Simulation summary

| Compound | Space group | Case | Functional | Result |
|---|---|---|---|---|
| yttrium scandium oxide (Y2Sc2O) | P4/mmm | - | DFT-PBEsol | D(E) averaged from about 0.2 eV below to about 0.2 eV above EF 1.076 states/eV per atom; VRH shear modulus G 46.63 GPa; Young's modulus (Voigt–Reuss–Hill average) 115.7 GPa; second-order elastic constant C11 107.4 GPa; second-order elastic constant C12 39.19 GPa; second-order elastic constant C13 60.86 GPa |
| Cd5S4Se | R3m | at 8 GPa | Stillinger-Weber (force field) | lowest Γ-point phonon frequency excluding acoustic modes (imaginary reported as negative) 51.75 1/cm |
| BCNa | P6_3/mmc | biaxial ε∥ = +1.5%, (0001) plane | DFT-PBEsol | E(ε) − E(0) 7.154 meV atom⁻¹; average in-plane stress (σxx + σyy)/2 (tensile > 0) 7.960 GPa |
| Na2MgZrTe4 | P2/m | - | DFT-PBEsol | lowest Γ-point phonon frequency excluding acoustic modes (imaginary reported as negative) 27.72 1/cm |
| manganese nickel sulfide (MnNi3S4) | P-43m | - | r²SCAN+rVV10 | ΔHf -0.59 eV/atom |
| Ba-Cu-In compound BaCu2In | Pmma | - | DFT-PBEsol | mean atomic volume 22.6 Å³ per atom |
| Sc-Zr-Mg compound Sc2ZrMg | Pmmm | - | DFT-PBEsol | Fermi-surface average of vF 2.115 10⁵ m/s; VRH shear modulus G 27.69 GPa; Young's modulus (Voigt–Reuss–Hill average) 71.74 GPa; polarization-averaged intraband plasma energy 3.647 eV; directionally averaged resistivity–mean free path product 10.22 10⁻¹⁶ Ω m²; νH 0.295 |
| Be4O3S | Amm2 | - | HLE16 | average high-frequency dielectric constant 3.377; long-wavelength refractive index n∞ averaged over polarisation directions 1.838 |